Computed values

InGaZnO4 quenched into the amorphous state at 270 K ps⁻¹, In atom (bonded to 6 O; 3.31 Å from the defect) at interstitial H (charge -1; as H on metal; nearest metals Zn at 1.7 Å, In at 1.8 Å, Ga at 2.5 Å, Zn at 3.3 Å and Zn at 3.3 Å) / r2SCAN (remark: not checked against measurements; a learned potential made the glass; usually not the lowest form at this charge; without the cell's charged background, about 0.2 eV higher per unit of positive charge; with the core hole its sign may differ) / In 1s XPS binding energy shift (initial-state approximation) referenced to the mean of all In sites in the defect-free film: -0.13 eV / change in the atom's initial-state In 1s binding energy on introducing the defect: 0.24 eV
non-crystalline In–Ga–Zn oxide with [In]:[Ga]:[Zn] = 5:1:3, In atom (with a share of the trapped electrons; neighbours O at 2.07, 2.18, 2.29 and 2.46 Å; nearest metal In at 2.87 Å; 3.53 Å from the defect) at interstitial H (charge -1; as a hydroxyl; nearest metals Zn at 2.6 Å, In at 2.8 Å, In at 2.9 Å, In at 3.1 Å and In at 3.1 Å) / r2SCAN (remark: not checked against measurements; a learned potential made the glass; metals trap two of the electrons, and in HSE06 such forms are almost never as stable as charge +1; includes a lasting rearrangement of the glass; without the cell's charged background, about 0.2 eV higher per unit of positive charge; with the core hole its sign may differ) / In 1s XPS binding energy shift (initial-state approximation) referenced to the mean of all In sites in the defect-free film: 0.41 eV / change in the atom's initial-state In 1s binding energy on introducing the defect: 0.16 eV
non-crystalline In–Ga–Zn oxide with [In]:[Ga]:[Zn] = 10:1:1, In atom (bonded to 5 O; 3.14 Å from the defect) at an O vacancy holding one H (charge +1; as H on metal; the missing O was bonded to 2 In and 1 Ga; nearest metals Ga at 2.0 Å, In at 2.4 Å, In at 2.7 Å, In at 3.1 Å and In at 3.3 Å) / r2SCAN (remark: not checked against measurements; a learned potential made the glass; without the cell's charged background, about 0.2 eV higher per unit of positive charge; with the core hole its sign may differ) / In 1s XPS binding energy shift (initial-state approximation) referenced to the mean of all In sites in the defect-free film: -0.09 eV / change in the atom's initial-state In 1s binding energy on introducing the defect: 0.18 eV
non-crystalline In–Ga–Zn oxide with [In]:[Ga]:[Zn] = 4:1:1, In atom (bonded to 5 O; 3.60 Å from the defect) at interstitial H (charge -1; as H on metal; nearest metals In at 1.8 Å, In at 2.5 Å, In at 2.9 Å, Zn at 3.3 Å and Zn at 3.5 Å) / r2SCAN (remark: not checked against measurements; a learned potential made the glass; usually not the lowest form at this charge; includes a lasting rearrangement of the glass; without the cell's charged background, about 0.2 eV higher per unit of positive charge; with the core hole its sign may differ) / In 1s XPS binding energy shift (initial-state approximation) referenced to the mean of all In sites in the defect-free film: 0.03 eV / change in the atom's initial-state In 1s binding energy on introducing the defect: 0.05 eV
non-crystalline In–Ga–Zn oxide with [In]:[Ga]:[Zn] = 2:1:1, In atom (bonded to 4 O; to 5 O without the defect; 2.67 Å from the defect) at an O vacancy holding one H (charge -1; as H on metal; the missing O was bonded to 4 In; nearest metals In at 1.9 Å, In at 2.4 Å, In at 2.7 Å, In at 2.9 Å and In at 3.5 Å) / r2SCAN (remark: not checked against measurements; a learned potential made the glass; it may ionize in a larger cell; metals trap two of the electrons, and in HSE06 such forms are almost never as stable as charge +1; without the cell's charged background, about 0.2 eV higher per unit of positive charge; with the core hole its sign may differ) / In 1s XPS binding energy shift (initial-state approximation) referenced to the mean of all In sites in the defect-free film: 0.47 eV / change in the atom's initial-state In 1s binding energy on introducing the defect: 0.25 eV
amorphous InGaO_x (In/Ga = 3/1), In atom (bonded to 6 O; 3.38 Å from the defect) at interstitial H (charge -1; as H on metal; nearest metals Ga at 1.7 Å, In at 1.7 Å, Ga at 2.6 Å, In at 2.9 Å and In at 3.4 Å) / r2SCAN (remark: not checked against measurements; a learned potential made the glass; usually not the lowest form at this charge; includes a lasting rearrangement of the glass; without the cell's charged background, about 0.2 eV higher per unit of positive charge; with the core hole its sign may differ) / In 1s XPS binding energy shift (initial-state approximation) referenced to the mean of all In sites in the defect-free film: -0.13 eV / change in the atom's initial-state In 1s binding energy on introducing the defect: -0.05 eV
amorphous In-Zn oxide (In:Zn = 1:1), In atom (bonded to 5 O; 2.64 Å from the defect) at interstitial H (charge +1; as a hydroxyl; nearest metals In at 2.6 Å, In at 2.6 Å, In at 2.7 Å, In at 2.8 Å and In at 2.8 Å) / r2SCAN (remark: not checked against measurements; a learned potential made the glass; includes a lasting rearrangement of the glass; without the cell's charged background, about 0.2 eV higher per unit of positive charge; with the core hole its sign may differ) / In 1s XPS binding energy shift (initial-state approximation) referenced to the mean of all In sites in the defect-free film: 0.32 eV / change in the atom's initial-state In 1s binding energy on introducing the defect: -0.20 eV
non-crystalline In–Ga–Zn oxide with [In]:[Ga]:[Zn] = 3:1:2, In atom (bonded to 5 O; to 6 O without the defect; 3.42 Å from the defect) at an O vacancy holding two H (charge 0; as two H on metals; the missing O was bonded to 1 In, 1 Ga and 2 Zn; nearest metals Zn at 1.9 Å, Ga at 1.9 Å, Zn at 2.2 Å, In at 2.8 Å and Ga at 3.4 Å) / r2SCAN (remark: not checked against measurements; a learned potential made the glass; with the core hole its sign may differ) / In 1s XPS binding energy shift (initial-state approximation) referenced to the mean of all In sites in the defect-free film: 0.40 eV / change in the atom's initial-state In 1s binding energy on introducing the defect: -0.10 eV